Simulation summary

NaYMg30O32 (P4/mmm) | DFT (r2SCAN) | bulk modulus: 162 GPa
SrHf3N4 (P63/mmc) | DFT (r2SCAN) | bulk modulus: 213 GPa
LiCd2InS4 (Pmn21) | DFT (r2SCAN) | bulk modulus: 48 GPa
K2CuCl5 (I4mm) | r²SCAN+rVV10 | bulk modulus: 21 GPa
Mn3Ga4 (C2/m, #12) | DFT (r2SCAN) | bulk modulus: 78 GPa
Ba2CdCl6 (P21/c) | r²SCAN+rVV10 | bulk modulus: 28 GPa
NaGaP (C2/m, #12) | r²SCAN+rVV10 | bulk modulus: 39 GPa
InSn2Sb (I-42d, #122) | r²SCAN+rVV10 | bulk modulus: 42 GPa
Nd2MnN3 (Immm, #71) | DFT (r2SCAN) | bulk modulus: 161 GPa
MnPt (P4/mmm) | DFT (r2SCAN) | bulk modulus: 182 GPa
Pr2Co2Al (Immm, #71) | DFT (r2SCAN) | bulk modulus: 70 GPa
byströmite (magnesium antimonate) | r²SCAN+U+rVV10 | bulk modulus: 192 GPa